Computed values

## the gas-phase reaction LaCl2(SMe) → LaCl2 + SMe
a collision-limit estimate on ωB97M-V//PBE0-D3(BJ) results
remark: not checked against measurements
log10 of an upper bound on the high-pressure rate constant in s⁻¹ (200 °C): -23.2
log10 of an upper bound on the high-pressure rate constant in s⁻¹ (300 °C): -16.0
log10 of an upper bound on the high-pressure rate constant in s⁻¹ (400 °C): -10.9

## amorphous InGaZnO4 (cooled at 270 K/ps), O atom (neighbours Zn at 1.99 Å (which has 4 O), In at 2.13 Å (5 O), In at 2.29 Å (5 O), In at 2.37 Å (6 O)), defect-free, quenched sample 3, 1 eV broadening, energy scale calibrated to ZnO's measured peak
r2SCAN with a full core hole results
remark: not checked against measurements; a learned potential made the glass
peak cross-section of the O K-edge absorption (1st of 4 peaks): 0.90 Mb
peak cross-section of the O K-edge absorption (2nd of 4 peaks): 0.91 Mb
peak cross-section of the O K-edge absorption (3rd of 4 peaks): 0.92 Mb
peak cross-section of the O K-edge absorption (4th of 4 peaks): 0.33 Mb

## amorphous 2:1:1 indium-gallium-zinc oxide, O atom (bonded to 3 In and 1 Zn at 2.12 to 2.37 Å), defect-free, melt-quenched sample 5
LAK on r2SCAN geometries results
remark: such values missed their lab check; a learned potential made the glass
quadrupole coupling C_Q of ¹⁷O: -3.01 MHz

## hafnium disilicide (HfSi2) in Cmcm, No. 63, vacant Si site (Va_Si)
r2SCAN + transition-state theory with r2SCAN vibrations results
remark: this method missed its lab check on diffusion in compounds
log10 of the defect's own diffusion coefficient in cm²/s at 300 °C (along c): -5.9

## the gas-phase dissociation BH(OMe)2⁺ → BH(OMe) + OCH3⁺ (rearranged)
ωB97M-V//ωB97X-D3(BJ) results
remark: not checked against measurements
dissociation energy at 0 K: 2.77 eV

## amorphous WO3 with 4.1 OH per nm² (a model of tungsten's native oxide), ethanol adsorbed, 1.46 nm² cell
transition-state theory on ωB97M-V//r2SCAN+rVV10 results
remark: not checked against measurements; one patch of a glass that a learned potential made
Arrhenius activation energy of molecular desorption (250 °C): 0.77 eV
log10 of the rate constant of molecular desorption in s⁻¹ (150 °C): 8.7
log10 of the rate constant of molecular desorption in s⁻¹ (250 °C): 10.5
log10 of the rate constant of molecular desorption in s⁻¹ (350 °C): 11.7
log10 of the rate constant of molecular desorption in s⁻¹ (450 °C): 12.5

## dissociation of CH2FCF3⁺ into CF3 and CH2F⁺ in the gas phase, parent molecule: 1,1,1,2-tetrafluoroethane
ωB97M-V//ωB97X-D3(BJ) results
remark: not checked against measurements
dissociation energy at 0 K: 1.23 eV

## amorphous Si2N2O surface with 1.7 NH2/nm², 3.4 OH/nm² and 3.4 NH/nm², etch step (*NH)2(*O)Si(OH) + HCl(g) → (*NH)(*O)SiCl(OH) + *NH2 (HCl breaking the Si-N back bond), site: Si, initial bonds: O 1.62 Å, O 1.66 Å, N 1.70 Å, N 1.73 Å, bond broken: 1.73 Å, cell area: 1.18 nm²
transition-state theory on rev-vdW-DF2//r2SCAN+rVV10 results
remark: r2SCAN+rVV10 missed its lab check on barriers; a higher saddle may lie on the way; a proton is already shared or passed in the adsorbed state; its edge-sharing tetrahedra may be unusually reactive; one patch of a glass that a learned potential made; one site of one small amorphous model; the saddle covers only a later part of the step; the surface is metastable, as it has a lower form
log10 of the rate constant of crossing the barrier in s⁻¹ (from the adsorbed state, 25 °C): -2.6
log10 of the rate constant of crossing the barrier in s⁻¹ (from the adsorbed state, 250 °C): 3.9
log10 of the rate constant of crossing the barrier in s⁻¹ (from the adsorbed state, 600 °C): 7.4